Simulation summary

Compound & Symmetry & Case & Functional & Remark & Result \\
\hline
Y5SnSe4 & I4/m & - & r²SCAN & - & density of states N(E) averaged over approximately E_F ± 0.2 eV 0.423 states/eV per atom \\
ordered Mg0.25Zn0.5Hg0.25S0.25Te0.75 & Pm & - & HSE06 & - & ΔE_f -0.66 eV per atom \\
Fe2PtPd & P2/m & - & HSE06 & doubtful: the cells may differ in a second way, such as a distortion that only some of them made, so their differences needn't come from the stated change & density of states N(E) averaged over approximately E_F ± 0.4 eV 0.267 states/eV per atom; spin polarization P close to the Fermi level -34.42 % \\
CdIn2SnAs3P & Cm & - & PET-OMat-S (machine-learned potential) & - & average volume per atom 28.8 Å^3/atom \\
V8Ir & I4/mmm & (100) slab, 17.8 Å thick film & r²SCAN+SOC & doubtful: it includes the strain energy of another functional's geometry & γ_surf 3.13 J/m2 \\
calcium pyroniobate (Ca2Nb2O7) & C2/m & (110) slab, 10.9 Å thick film & r²SCAN & - & γ_surf 0.79 J/m2 \\
ordered Ga0.7Al0.3 & C2/m & - & r²SCAN & - & average volume per atom 17.0 Å^3/atom \\
RuNiCu2Al4 & Amm2 & Si atom occupying an Al lattice site (Si_Al) (site 1 of 2), substitution level 1/16 & r²SCAN & - & unit-cell parameter a 3.016 Å; lattice constant b 5.749 Å; lattice constant c 11.65 Å; doped-site bond distance d_avg, averaged over the 14 nearest neighbours 2.687 Å; change in average atomic volume -0.480 % \\
Y6Bi5Te & C2/m & (010) slab, 19.8 Å thick film & LDA & doubtful: it includes the strain energy of another functional's geometry & γ_surf 1.23 J/m2 \\
CaIrO4 & P21/c & (010) surface, 10.3 Å film & PBEsol & doubtful: the cell isn't fully relaxed & γ_surf 0.98 J/m2 \\
In2GeTe6 & C2/c & - & HSE06 & doubtful: it includes the strain energy of another functional's geometry & ΔE_f -0.19 eV per atom \\
Nb4Pt5Ge5 & P1 & neutral Ge vacancy (4-fold site), 28-atom cell, from the pure elements & r²SCAN & - & E_form 4.17 eV \\
ScHf2Zr4Ti & P4/mmm & Mg substituting for Ti, 1 in 4 & r²SCAN & - & density of states N(E) averaged over approximately E_F ± 0.4 eV 1.326 states/eV per atom \\
Hf2Cr3Mn & R-3m & neutral Cr monovacancy (V_Cr), 24-atom cell, chemical potentials of the pure elements & r²SCAN+rVV10 & - & E_form 3.39 eV \\
Cu2PS4 & I-42m & (100) slab, 13.3 Å thick film & PBEsol & - & work function 5.82 eV \\
PtNi3Si5 & P3m1 & Pd atom occupying a Ni lattice site (Pd_Ni) (next to 1 Pt and 7 Si), substitution level 1/12 & r²SCAN & - & substitution energy E_sub 0.46 eV \\
InGeTe3 & P-31m & - & PET-OMat-S+D3(BJ) (machine-learned potential) & - & bulk modulus B_0 25 GPa \\
HfTi6SiC4 & P-6m2 & neutral Ti monovacancy (V_Ti) (site 3 of 3), 48-atom cell, chemical potentials of the pure elements & optB88-vdW & doubtful: it includes the strain energy of another functional's geometry & E_form 7.24 eV \\
HfTeSCl2 & Cm & - & rev-vdW-DF2 & - & calculated energy band gap 0.31 eV \\
HfWN & P3m1 & - & PET-OMat-S (machine-learned potential) & - & average volume per atom 13.7 Å^3/atom \\
La2Rh4GaSn3 & P-4m2 & neutral Ga on the La site (Ga_La), periodic cell with 30 atoms & r²SCAN+SOC & - & density of states N(E) averaged over approximately E_F ± 0.4 eV 0.542 states/eV per atom \\
Ge7Si4C3 & Cm & - & GFN1-xTB (tight binding) & - & density of states N(E) averaged over approximately E_F ± 0.4 eV 0.137 states/eV per atom \\
orthorhombic barium titanium oxide & - & Cd atom occupying a Ti lattice site (Cd_Ti), Cd doping level: 8.33% & r²SCAN & - & maximum local spin moment 0.088 Bohr magnetons \\
Hf6PdCu & C2/m & Cd atom occupying a Cu lattice site (Cd_Cu), substitution level 1/4 & BEEF-vdW & - & density of states N(E) averaged over approximately E_F ± 0.4 eV 0.882 states/eV per atom \\